PBEsol on r2SCAN geometries gives Mo dissolved in TiSi (space group Pnma, orthorhombic) (rich limits set by the pure elements or spontaneous vacancies, ignoring other compounds) (remark: the same calculation in r2SCAN missed its lab check) an equilibrium activation energy Q for diffusion via Ti vacancies in the Ti-rich limit, measured from its lowest-energy site of 7.11 eV and an equilibrium E_a for Ti-vacancy-assisted diffusion from the ground-state site, Si-rich of 5.40 eV.
r²SCAN gives the Ca_{Y}–N_{O} pair in cubic Y2O3 (space group Ia-3, cubic) (charge +3, C1 symmetry, local vibrational mode: the highest of 3) a fraction of the mode's kinetic energy localized on the defect's N atom of 0.59, a fraction of the mode's kinetic energy on one O atom 1.36 Å from the defect N atom of 0.27, a fraction of the mode's kinetic energy on one O atom 1.39 Å from the defect N atom of 0.14 and a displacement angle θ relative to ⟨110⟩ (defect N) of 18 degrees.
r²SCAN gives the F_{C}–V_{C} pair in 4H-SiC (on the quasi-cubic site of C and the quasi-cubic site of C, net spin 0 μB at charge +3 and 1 μB at charge +2, in a metastable form at charge +3) a mass-weighted structural difference ΔQ = (Σ m_i ΔR_i²)^½ between charge states +3 and +2 of 1.50 amu^½ Å and a ΔR_max between charge states +3 and +2 of 0.19 Å.
rev-vdW-DF2 predicts that the reaction 3 Ni(Me-amd)2(g) + SiHCl3(g) → Ni3Si(s) + 6 CH3NCCH2(g) + 6 HCN(g) + 8 H2(g) + 3 HCl(g) (Me-amd: N,N'-dimethylacetamidinate) (remark: this method missed its lab check, putting depositions too far uphill) has an electronic contribution to the reaction energy of 18.99 eV, a Gibbs free energy of reaction at 200 °C and 1 bar partial pressure of each gas of 2.94 eV, a Gibbs free energy of reaction at 300 °C and 1 bar partial pressure of each gas of 0.19 eV and a Gibbs free energy of reaction at 400 °C and 1 bar partial pressure of each gas of -2.59 eV.
BEEF-vdW on rescaled rev-vdW-DF2 geometries predicts that atomic P on the TiN(100) surface (1.4 P atoms/nm², most stable site) (remark: the same calculation in rev-vdW-DF2 missed its lab check on pure metals) has a reaction energy ΔE of PH3(g) → P(ads) + 3/2 H2(g) (ΔE < 0 exothermic) of -0.03 eV.
PBE0-D3(BJ)//ωB97X-D3(BJ) gives the reactant complex of the gas-phase protolysis Ti(NH2)CpCl2 + NH3 → Ti(NH2)2CpCl + HCl (singlet) (remark: not checked against measurements) an enthalpy change from the free reactants at 298 K of -20.4 kJ mol⁻¹.
LAK on r2SCAN geometries predicts that an O atom (bonded to 2 Ga and 2 Zn; to 2 Ga and 1 Zn without the defect; 2.59 Å from the defect) at interstitial H (charge -1; as H on metal; nearest metals Ga at 1.6 Å, Zn at 2.2 Å, Ga at 2.5 Å, Zn at 2.9 Å and Zn at 3.0 Å) in amorphous Ga-Zn-O with Ga:Zn = 1:1 (remark: such values missed their lab check; a learned potential made the glass; usually not the lowest form at this charge) has a ¹⁷O quadrupole coupling C_Q (eQV_zz/h) of 3.20 MHz.
r²SCAN predicts that an In atom (bonded to 5 O; 2.94 Å from the defect) at an O vacancy with one H 6.0 Å away (charge -1; as H on metal; the missing O was bonded to 1 In and 2 Ga; the metals nearest to the vacant site are In at 2.0 Å, Zn at 2.3 Å, Ga at 2.5 Å, Ga at 3.0 Å and In at 3.1 Å) in amorphous oxide with a metal composition of In:Ga:Zn = 2:3:1 (remark: not checked against measurements; a learned potential made the glass; it may ionize in a larger cell; metals trap two of the electrons, and in HSE06 such forms are almost never as stable as charge +1; without the cell's charged background, about 0.2 eV higher per unit of positive charge; with the core hole its sign may differ) has an initial-state In 1s binding energy relative to the average for indium in the defect-free film of 0.47 eV and an In 1s BE shift (initial state only, same atom, defective minus pristine) of 0.07 eV.
r²SCAN gives the N_{O}–Na_{Mg} pair in MgO (charge +4, Cs symmetry, local vibrational mode: the 2nd highest of 3) (remark: its lab check passed, but had no case like this) a vibrational frequency in the harmonic approximation of 797 1/cm and a harmonic frequency ω with nitrogen-15 substituted for the defect's nitrogen-14 atom of 782 1/cm.
r²SCAN predicts that an O atom (bonded to 4 Zn; 3.88 Å from the defect) at an O vacancy (charge +2; the missing O was bonded to 1 In, 1 Ga and 2 Zn; nearest metals Ga at 2.2 Å, Zn at 2.2 Å, Zn at 2.3 Å, In at 2.5 Å and Zn at 2.9 Å) in amorphous oxide with a metal composition of In:Ga:Zn = 1:3:6 (remark: such values missed their lab check; a learned potential made the glass) has a ¹⁷O quadrupole coupling C_Q (eQV_zz/h) of 1.58 MHz and an EFG tensor asymmetry of 0.63.
binary-encounter-Bethe (BEB) theory on G0W0 levels//ωB97X-D3(BJ) gives gaseous WBr4 (name: tungsten tetrabromide) (remark: not checked against measurements) a ⟨σ_ion v⟩ for Maxwellian electrons at kT_e = 2 eV of 8.8e-16 m³/s, a ⟨σ_ion v⟩ for Maxwellian electrons at kT_e = 3 eV of 6.6e-15 m³/s, a ⟨σ_ion v⟩ for Maxwellian electrons at kT_e = 5 eV of 3.9e-14 m³/s and a ⟨σ_ion v⟩ for Maxwellian electrons at kT_e = 10 eV of 1.8e-13 m³/s.
r²SCAN predicts that an In atom (bonded to 5 O; to 4 O without the defect; 2.84 Å from the defect) at interstitial H (charge -1; as a hydroxyl; nearest metals In at 2.7 Å, In at 2.8 Å, In at 2.9 Å, In at 3.2 Å and In at 3.7 Å) in amorphous In2O3 (a-In2O3) (remark: not checked against measurements; a learned potential made the glass; metals trap two of the electrons, and in HSE06 such forms are almost never as stable as charge +1; without the cell's charged background, about 0.2 eV higher per unit of positive charge; with the core hole its sign may differ) has an initial-state In 1s binding energy relative to the average for indium in the defect-free film of -0.29 eV and an In 1s BE shift (initial state only, same atom, defective minus pristine) of -0.10 eV.
rev-vdW-DF2 gives the band of the Si-O stretch of OH bonded to Si (the higher in wavenumber of 2 such; one mode per cell) at the reacting site before the step O-Hf(C5H5)(NMe2)2* → O-HfH(C5H5)(NMe2)* + MeN=CH2 (earlier: HfCp(NMe2)3 binds at O-H and loses NMe2 as HNMe2) on α-cristobalite SiO2(101) surface with 4.9 single silanol groups per nm² (1.6 nm² cell) (remark: not checked against measurements) an infrared band strength per cell for out-of-plane polarisation of 57 km/mol.
r²SCAN predicts that interstitial O at the As core of the 60° perfect dislocation in GaAs (space group F-43m, cubic) (Burgers vector 1/2⟨110⟩, line along ⟨110⟩, glide plane (111), core structure: glide set, with a 5/7 ring and a single period, one defect per 16.0 Å of line) has a d_NN(O), bulk, q = 0 of 1.75 Å, a net charge on the oxygen atom from Löwdin population analysis, for the bulk defect with total charge 0 of -0.73 e and a defect-induced volume change upon relaxation in the bulk, charge 0 of 13.2 Å³.
rev-vdW-DF2 gives MoI4 adsorbed on Mo(110) precovered with 10.7 H per nm² (1.12 nm² cell) (remark: this method missed its lab check on clean surfaces; it may split as it lands) an E_ads (negative if bound) of -5.71 eV.
G0W0@ωB97X-D3(BJ)//ωB97X-D3(BJ) predicts that gaseous Zr(NMe2)4 (name: tetrakis(dimethylamido)zirconium (TDMAZ)) (remark: not checked against measurements) has an E_B of occupied level 13 (numbered from the HOMO, degenerate levels grouped) of 26.7 eV and an E_B of occupied level 14 (numbered from the HOMO, degenerate levels grouped) of 35.5 eV.